Calculated properties

compound  space group  system  theory  result
white tin (tin)  -  under an applied pressure of 2 GPa  DFT-PBE  resistivity–mean free path product in the basal plane 7.803 10⁻¹⁶ Ω m²; out-of-plane (c-axis) ρλ product 9.351 10⁻¹⁶ Ω m²
hexagonal IrAg  P-6m2  -  DFT (r2SCAN)  resistivity–mean free path product in the basal plane 6.237 10⁻¹⁶ Ω m²; out-of-plane (c-axis) ρλ product 43.59 10⁻¹⁶ Ω m²
hexagonal ScC2  P6/mmm  -  r2SCAN+D3(BJ)  resistivity–mean free path product in the basal plane 8.031 10⁻¹⁶ Ω m²; out-of-plane (c-axis) ρλ product 5.679 10⁻¹⁶ Ω m²
cubic tantalum (Ta)  Im-3m  under biaxial strain of +1% in the (001) plane  DFT-PBE  resistivity–mean free path product in the basal plane 4.431 10⁻¹⁶ Ω m²; out-of-plane (c-axis) ρλ product 4.176 10⁻¹⁶ Ω m²; strain energy 2.337 meV atom⁻¹; average of the two in-plane principal stresses (tension taken as positive) 2.174 GPa
rhombohedral RuMo  R-3m  -  DFT-PBE  resistivity–mean free path product in the basal plane 4.165 10⁻¹⁶ Ω m²; out-of-plane (c-axis) ρλ product 6.051 10⁻¹⁶ Ω m²
Al  Fm-3m  +1.6% biaxial strain in the (111) plane  DFT (LDA)  resistivity–mean free path product in the basal plane 4.832 10⁻¹⁶ Ω m²; out-of-plane (c-axis) ρλ product 5.226 10⁻¹⁶ Ω m²; strain energy 3.970 meV atom⁻¹; average of the two in-plane principal stresses (tension taken as positive) 2.458 GPa
TiS  P4/nmm  on the lattice of ZrS  DFT (r2SCAN)  resistivity–mean free path product in the basal plane 5.789 10⁻¹⁶ Ω m²; out-of-plane (c-axis) ρλ product 73.36 10⁻¹⁶ Ω m²
hexagonal W2BSi  P-6m2  using the W2CSi cell parameters  DFT (r2SCAN)  resistivity–mean free path product in the basal plane 12.09 10⁻¹⁶ Ω m²; out-of-plane (c-axis) ρλ product 5.665 10⁻¹⁶ Ω m²